{"formula": "monoclinic Zr2Ti3Ge4 (010) surface", "sg": "P21/c, #14", "case": "film 10.3 angstroms in thickness", "xc": "HSEsol", "remark": "doubtful: it includes the strain energy of another functional's geometry", "surface energy [J/m²]": 2.4}
{"formula": "antifluorite Mg2C (111) surface", "case": "film 18.8 angstroms in thickness", "xc": "r²SCAN", "ionization potential [eV]": 3.0}
{"formula": "fcc Fe", "sg": "Fm-3m", "case": "Co substituting for Fe, 3.7% Co", "xc": "GGA-PBEsol", "density of states within about 0.4 eV of the Fermi level [states/eV per atom]": 1.582, "spin polarisation near the Fermi level [%]": 0.85, "net spin moment of the cell [μB]": 0.449, "largest spin moment on one atom [μB]": 0.543}
{"formula": "ZrTiIr", "sg": "C2/m", "case": "Hf substituting for Zr, 1 in 12", "xc": "r²SCAN", "density of states within about 0.4 eV of the Fermi level [states/eV per atom]": 0.710}
{"formula": "cubic Ba2LuWO6", "sg": "Fm-3m, #225", "case": "Sr-on-Lu substitution, site fraction 1/4", "xc": "r²SCAN", "substitution energy [eV]": 1.9}
{"formula": "monoclinic BeHg3Zn2Te6", "sg": "Cm, #8", "case": "Cl-on-Te substitution (next to 1 Hg and 3 Zn), site fraction 1/18", "xc": "r2SCAN+SOC", "remark": "doubtful: it includes the strain energy of another functional's geometry", "substitution energy [eV]": 0.2}
{"formula": "Sc2ZrTi3Mn2P4", "sg": "Cm", "xc": "r²SCAN", "remark": "doubtful", "density [g/cm³]": 4.903, "mean distance to the nearest neighbour [Å]": 2.594, "lattice constant a [Å]": 7.271, "lattice constant b [Å]": 7.479, "lattice constant c [Å]": 13.91, "β of the conventional cell [°]": 90.14}
{"formula": "monoclinic Pd6SnTe2", "sg": "Cm, #8", "case": "Ga-on-Sn substitution, site fraction 1/4", "xc": "GGA-PBEsol", "density of states within about 0.4 eV of the Fermi level [states/eV per atom]": 0.432}
{"formula": "tetragonal Ba5Ag (110) surface", "sg": "P4/mmm, #123", "case": "film 8.8 angstroms in thickness", "xc": "HISS", "density of states within about 0.2 eV of the Fermi level [states/eV per atom]": 1.230}
{"formula": "tetragonal K4InBr5", "sg": "I4/m, #87", "xc": "GGA-PBEsol", "volume [Å³ per atom]": 35}
{"formula": "orthorhombic Y4PtAu3", "sg": "Pmm2, #25", "case": "neutral missing Y atom (next to 5 Au and 2 Pt), 32-atom host supercell, chemical potentials taken from the elemental phases", "xc": "GAM", "remark": "doubtful: it includes the strain energy of another functional's geometry", "defect formation energy [eV]": 2.1}
{"formula": "monoclinic In2Al3P3As2 (010) surface", "sg": "Cm, #8", "case": "film 8.1 angstroms in thickness", "xc": "HSE", "calculated smallest direct gap [eV]": 2.149}
{"formula": "Bi2AsSe", "sg": "R-3m", "case": "neutral As-on-Bi antisite, 28-atom cell", "xc": "HSE", "density of states within about 0.4 eV of the Fermi level [states/eV per atom]": 0.420}
{"formula": "monoclinic Al5PSbAs3", "sg": "Cm, #8", "xc": "WC", "hole mass (harmonic mean over directions) [m_e]": 0.330, "energy of mixing from Al5PAs4 and Al5PSb4 in the Imm2 structure [meV/atom]": 12.62}
{"formula": "tetragonal V4Ru3Co (110) surface", "sg": "P4/mmm, #123", "case": "film 4.2 angstroms in thickness", "xc": "GGA-PBEsol", "surface energy [J/m²]": 2.5}
{"formula": "monoclinic Ti3V2N4 (110) surface", "sg": "C2/m, #12", "case": "film 11.1 angstroms in thickness", "xc": "HSE", "remark": "doubtful: it includes the strain energy of another functional's geometry", "surface energy [J/m²]": 3.2}
{"formula": "CuRhF6", "sg": "P-31c", "xc": "SevenNet-l3i5+D3(BJ) (machine-learned potential)", "shear modulus (Hill average) [GPa]": 22.98, "Young's modulus (Hill average) [GPa]": 57.29, "elastic constant C11 [GPa]": 58.83, "elastic constant C12 [GPa]": 17.59, "elastic constant C13 [GPa]": 27.88, "elastic constant C33 [GPa]": 84.55}
{"formula": "IrPd2Sn4", "sg": "R-3m", "case": "(10-11) surface, 10.8 Å film", "xc": "HSE12", "work function [eV]": 4.3}
{"formula": "tetragonal PuOI", "sg": "P4/nmm, #129", "xc": "GGA-PBEsol", "density [g/cm³]": 8.965, "mean distance to the nearest neighbour [Å]": 2.635, "mean distance from I to its 18 nearest neighbours [Å]": 3.875, "measured": "density 8.46 g/cm³ (tetragonal, 293 K)"}
{"formula": "trigonal NaLiTa2S4", "sg": "P-3m1, #164", "case": "neutral missing Li atom, 72-atom host supercell", "xc": "DD-RSH-CAM", "calculated widest gap near the Fermi level [eV]": 0.829, "largest spin moment on one atom [μB]": 0.036}
{"formula": "anti-CdCl2-type Cs2O (11-20) surface", "case": "film 8.3 angstroms in thickness", "xc": "PBE0@PBE", "calculated band gap [eV]": 2.7, "measured": "bulk Cs2O (R-3m): band gap 2.0 eV (approximate)"}
{"formula": "trigonal BaCaPt2Ga2 (11-20) surface", "sg": "P-3m1, #164", "case": "film 8.8 angstroms in thickness", "xc": "r²SCAN", "density of states within about 0.2 eV of the Fermi level [states/eV per atom]": 0.490}
{"formula": "trigonal Ga2BP3 (11-20) surface", "sg": "P3m1, #156", "case": "film 7.3 angstroms in thickness", "xc": "GGA-PBEsol", "calculated smallest direct gap [eV]": 0.986}
{"formula": "orthorhombic ordered K0.2Na0.8I", "sg": "Immm, #71", "xc": "r²SCAN", "volume [Å³ per atom]": 36}